fluorinated monoclinic ZrO2(001), with 7.5 bridging F per nm² was studied in HSE06 ΔSCF on r²SCAN+rVV10 geometries (remark: its lab check passed, but had no case like this; its calibration, in a metal, may not carry over), where its core-level Zr 3d5/2 binding energy (interior line, about 5 Å deep, from the vacuum level, calibrated to one measured line) equals 187.83 eV.